crystal, space group, case, functional, result, experiment
B2 RhIn, -, -, WC, DOS within ~0.2 eV of EF 0.622 states/eV per atom; avg. Fermi velocity vF 3.768 10⁵ m/s, -
La₃GeN, "Pm3̄m, no. 221", -, rMS-RPBEl, DOS within ~0.2 eV of EF 0.618 states/eV per atom, -
Mn₃B₄, "Immm, no. 71", -, PBEsol, DOS within ~0.2 eV of EF 0.624 states/eV per atom; DOS spin polarization near EF 18.07 %; maximum local spin moment 1.603 μB, "ordered moment = 0.44 μB (orthorhombic, for Mn, 4.2 K, Mn II site)"
Ta₇Pd, "Pm3̄, no. 200", -, r²SCAN, DOS within ~0.2 eV of EF 1.060 states/eV per atom; G_Hill 86.16 GPa; VRH-averaged elastic modulus E 227.6 GPa; C11 359.1 GPa; C12 137.9 GPa; C44 72.86 GPa, -
Ta2Nb2CN3, Cm, -3% uniaxial strain along [100], r²SCAN, DOS within ~0.2 eV of EF 0.307 states/eV per atom; total energy per atom referenced to zero strain 17.13 meV per atom; applied uniaxial stress (σ > 0 for tension) -17.01 GPa, -
TiRh₄Zn₂Ge, "P4/mmm, no. 123", (001)-plane biaxial strain: +1%, LDA, DOS within ~0.2 eV of EF 0.339 states/eV per atom, -
Sc₄RhAu₂Ga, "R3̄m, no. 166", -, HSE06, DOS within ~0.2 eV of EF 0.488 states/eV per atom; G_Hill 41.90 GPa; VRH-averaged elastic modulus E 111.7 GPa; C11 170.8 GPa; C12 91.51 GPa; C13 70.31 GPa, -
NbIr₈, "I4/mmm, no. 139", -, r²SCAN, DOS within ~0.2 eV of EF 0.818 states/eV per atom, -